Calculated properties

Formula & Space group & Case & Functional & Remark & Result \\
\hline
wurtzite-type AlN with neodymium substituted on 8.33% of the cation sites & - & stress-free, one Al$_{44}$Nd$_{4}$N$_{48}$ SQS, homogeneous ferroelectric reversal along the path through the layered-hexagonal nonpolar reference & r²SCAN+rVV10 & 4f levels left out & V$_{TS}$ per cation 21.04 Å^3; transition-state c/a ratio 1.283; calculated E$_{gap}$ (at the transition state) 2.83 eV \\
zinc-blende GaP & F-43m & P on Ga's site, charge 0, atom: P with 3 P at 2.22 Å, part of the defect & r²SCAN ΔSCF & such values missed their lab check, which had only other elements & P 2p core-level shift relative to the perfect crystal 1.30 eV; P 2p BE shift due to initial-state effects, relative to the perfect lattice 1.31 eV; ΔE$_{B}$(P 2p) due to final-state effects (vs. the pristine host) -0.01 eV \\
amorphous SiO2 with 4.1 OH per nm² & - & reaction [CHO2]* + MoCl5 → Cl* + [CHO2]MoCl4 at a full inhibitor layer of HCOOH (bound by HCOOH + OH* → CHO2* + H2O; 4.1 per nm²), less one molecule per cell,, 1.45 nm² cell & HSE06-D3(BJ)//r²SCAN+rVV10 & not checked against measurements; a higher saddle may lie on the way; an unconfirmed saddle; one patch of a glass that a learned potential made; the slab has a lower form & E$_{TS}$ relative to the separated reactants 0.23 eV; E$_{a}$ from the adsorbed state 1.24 eV \\
amorphous Ta$_{2}$O$_{5}$ with 4.7 OH/nm² & - & reaction O-H* + Ru(EtCp)(dmpd) → O-Ru(EtCp)* + Hdmpd (Ru(EtCp)(dmpd) = (2,4-dimethylpentadienyl)(ethylcyclopentadienyl)ruthenium), 1.27 nm² surface unit cell, gas-phase pressure of 10 Pa & transition-state theory on HSE06-D3(BJ)//r²SCAN+rVV10 & r2SCAN+rVV10 missed its lab check on sticking probabilities; a lower path may exist; one patch of a glass that a learned potential made; the saddle may be that of another motion; the slab has a lower form; with estimated vibrations & activation energy for reaction out of the adsorbed state from the Arrhenius equation at 250 °C 0.79 eV; log10(k/s⁻¹) from the adsorbed state at 250 °C 5.2; log10 of the rate constant of the reverse reaction in s⁻¹ at 250 °C 11.0; log10 of the one-way (forward) rate per site in s⁻¹ at 250 °C, with no reverse reaction 4.1 \\
Cl/1H-WS$_{2}$ (one Cl atom, pristine free-standing monolayer) & - & - & rev-vdW-DF2 on r²SCAN+rVV10 geometries & r2SCAN+rVV10 missed the one such barrier measured; the atom probably desorbs more easily than it passes; partly strain, at r2SCAN+rVV10's lattice constant & through-sheet diffusion barrier measured from the landing position 8.18 eV \\
monoclinic zirconia & - & pair made of Ga at the Zr position and N at the O position (GaZr–NO), charge +2, at a 3-fold site of O, C1 symmetry, local vibrational mode: the only one & RPBE at r²SCAN's lattice & its lab check passed, but had no case like this & wave number within the harmonic approximation 962 cm-1 \\
TaNI3 adsorbed on N-terminated ε-TaN(10-11) & - & - & RPBE//rev-vdW-DF2 & the same calculation in rev-vdW-DF2 missed its lab check; some starts fell apart, so it may be short-lived & ΔE$_{f}$ [Ta(s), HI(g), NH$_{3}$(g), H$_{2}$(g) reference] -5.58 eV \\
monoclinic gallium oxide & - & Ag at the Ga position (AgGa), Ga site with 6 O ligands, mean bond length 2.00 Å, net spin moment 2 μB when the charge is 0 and 1 μB when it is -1 & HISS & the host also self-traps holes; such values missed their lab check & PL FWHM (0 K, hole capture, initial charge -1) 0.52 eV \\
bond scission in CCCCC* to give CCCC* and a carbon adatom on the Ru/Si-terminated (110) facet of RuSi in its CsCl-type phase & - & - & optB88-vdW//rev-vdW-DF2 & the same calculation in rev-vdW-DF2 missed its lab check & E$_{a}$ from the adsorbed reactant 1.82 eV \\
a-InGaZnO$_{4}$ cooled at a rate of 3 × 10¹² K/s & - & O atom (bonded to 2 In, 1 Ga and 1 Zn; 2.70 Å from the defect) at an O vacancy holding two H (charge 0; as two H on metals; the missing O was bonded to 1 In, 1 Ga and 1 Zn; nearest metals Zn at 2.1 Å, In at 2.1 Å, Zn at 2.7 Å, Ga at 3.0 Å and Ga at 3.1 Å) & HSE06 on r²SCAN geometries & such values missed their lab check; a learned potential made the glass & C_Q(¹⁷O) 4.85 MHz \\
polar orthorhombic HfO$_{2}$ containing Zr on 75% of the cation sites in a planar arrangement, adjacent cation planes normal to the b axis being filled in turn & - & fully relaxed Zr$_{24}$Hf$_{8}$O$_{64}$ supercell, single-domain, x_1 along the long axis and x_3 along P, with P referenced to fluorite & r²SCAN+rVV10 & not checked against measurements & 33 component of the piezoelectric strain tensor d -2.6 pm/V; 31 component of the piezoelectric strain tensor d -2.4 pm/V; 32 component of the piezoelectric strain tensor d -2.7 pm/V; 15 component of the piezoelectric strain tensor d -2.7 pm/V; 24 component of the piezoelectric strain tensor d 7.8 pm/V; effective d33,f of a film clamped by its substrate, along c -4.20 pm/V \\
gold (Au) & Fm$\bar{3}$m & free-standing (111) slab, 1.19 nm thick,, 5 monolayers & r2SCAN & - & g(E$_{F}$), electronic density of states per atom at the Fermi level 0.292 states/(eV atom) \\
a 4-layer stack of H-MoTe2 in AbA BcB AbA BcB stacking & - & sites lettered from the bottom, anions in capitals, in an applied vertical field D/ε0, positive upward, atoms held fixed, steps are vacuum above minus below, without the applied field's own drop & LDA & not checked against measurements & potential step under an external out-of-plane electric field of 2 V/nm 4997.0 mV \\
the gas-phase reaction CoCl2(NMe3) → CoCl2 + NMe3 & - & - & PBE0-D3(BJ) & - & Co-N bond distance to the departing ligand in the reactant complex 2.076 Å; total WMBO to the leaving ligand 0.29; relaxed force constant of the dissociating bond 115 N/m; Bader fragment charge of the leaving ligand before dissociation 0.15 e; unrelaxed electronic dissociation energy 158 kJ mol⁻¹ \\
Ta2Be & I4/mcm & - & LAK & not checked against measurements & total Fermi surface area, summed over both spins 23.4 Å⁻²; v$_{F}$ (Fermi-surface average) 4.53 ×10⁵ m/s; g(E$_{F}$), electronic density of states per atom at the Fermi level 0.526 states/(eV atom) \\
bare GaN(10-10) & - & etch step *Ga + *NH2 + HCl(g) → *Ga-Cl + NH3(g) (HCl turning NH2 into NH3; once the site has reacted with 2 HCl), 0.99 nm² cell & HSE06-D3(BJ)//r²SCAN+rVV10 & - & calculated electronic gap of the starting thin slab model, counting surface states 2.95 eV; pre-reaction highest occupied energy level of the slab with respect to vacuum -7.18 eV; lowest unoccupied level of the slab relative to the vacuum level before reaction -4.23 eV; calculated E$_{LUMO}$ − E$_{HOMO}$ of the reacted thin slab (surface states counted, any gas product removed) 2.95 eV; E$_{HOMO}$ of the reacted slab (E$_{vac}$ = 0, any gas product removed) -7.58 eV; lowest unoccupied energy level of the slab relative to vacuum after the reaction step and removal of any gaseous product -4.63 eV \\
a-Si$_{3}$N$_{4}$ surface model with 4.3 NH$_{2}$ sites and 4.3 NH sites per nm² & - & etch step (*N)3Si(NH2) + HF(g) → (*N)2SiF(NH2) + *NH (HF breaking the Si-N back bond), Si center with Si-N distances of 1.73, 1.73, 1.79 and 1.79 Å before reaction, 1.79 Å bond cleaved, 1.16 nm² simulation cell & r²SCAN+rVV10 & its edge-sharing tetrahedra may be unusually reactive; one patch of a glass that a learned potential made; one site of one small amorphous model; the surface is metastable, as it has a lower form & zero-point energy difference, product minus isolated reactants 0.13 eV \\
splitting of surface-bound SiF into adsorbed fluorine and silicon atoms on Ru(0001) & - & - & r²SCAN+rVV10//rev-vdW-DF2 & not checked against measurements & reaction energy E$_{rxn}$, non-interacting separate adsorbates 1.24 eV \\
fcc Ir(111) with one surface Ir vacancy per cell & - & periodic surface cell of 102 Å² & r2SCAN & not checked against measurements & share of surface-reflected electrons that conserve k∥ 0.61; proportion of electrons scattered into another band on reflection 0.44 \\
(Ga, V)-codoped t-Hf$_{0.5}$Zr$_{0.5}$O$_{2}$ (P42/nmc) with dopants on 9.38% and 9.38% of cation sites, respectively & - & stress-free, Hf$_{13}$Zr$_{13}$Ga$_{3}$V$_{3}$O$_{64}$ SQS supercell, one configuration & LDA & not checked against measurements; the tetragonal cell is distorted, and is tetragonal only on average & minimum pseudocubic lattice parameter 4.982 Å; intermediate pseudocubic lattice constant 4.994 Å; max(a$_{pc}$, b$_{pc}$, c$_{pc}$) 5.183 Å \\
amorphous indium zinc oxide with an atomic In:Zn ratio of 1:2 & - & Zn atom (neighbours O at 1.95, 2.00 and 2.06 Å; H at 1.60 Å; nearest metal Zn at 2.71 Å; 1.6 Å from the defect) at an O vacancy holding one H (charge -1; as H on metal; the missing O was bonded to 1 In and 3 Zn; nearest metals In at 1.9 Å, Zn at 1.9 Å, Zn at 2.3 Å, Zn at 2.4 Å and Zn at 3.6 Å) & r2SCAN & not checked against measurements; a learned potential made the glass; it may ionize in a larger cell; metals trap two of the electrons, and in HSE06 such forms are almost never as stable as charge +1; without the cell's charged background, about 0.2 eV higher per unit of positive charge; with the core hole its sign may differ & initial-state Zn 1s core-level binding energy shift relative to the Zn average in the defect-free film 0.59 eV; initial-state ΔBE(Zn 1s) vs. the same atom without the defect 0.47 eV \\
gas-phase ion-pair formation e⁻ + HiPr-fmd → CH3CHNHCHNCH(CH3)2⁺ + CH3⁻ + e⁻ & - & parent molecule: N,N'-diisopropylformamidine & r²SCAN-D4//ωB97X-D3(BJ) & not checked against measurements & minimum energy thermochemically required for the reaction at 0 K 9.07 eV \\
the aqueous equilibrium [CoF(H2O)5]²⁺ ⇌ [CoF(OH)(H2O)4]⁺ + H⁺ & - & - & DLPNO-CCSD(T)/CBS//B3LYP-D4 plus ωB97M-V/SMD solvation with no outer waters and a literature proton hydration energy & the same calculation in ωB97M-V/SMD missed its lab check; the method's mean absolute error on like measurements is 4.4 log units & acidity constant pK_a at 25 °C -4.1 \\
gas-phase reaction Ga(NH2)3 → Ga(NH2)2 + NH2 & - & - & a collision-limit estimate on r²SCAN-D4//PBE0-D3(BJ) & not checked against measurements & log10 of the upper-bound first-order rate constant (s⁻¹) in the high-pressure limit at 200 °C -19.7; log10 of the upper-bound first-order rate constant (s⁻¹) in the high-pressure limit at 300 °C -13.1; log10 of the upper-bound first-order rate constant (s⁻¹) in the high-pressure limit at 400 °C -8.4 \\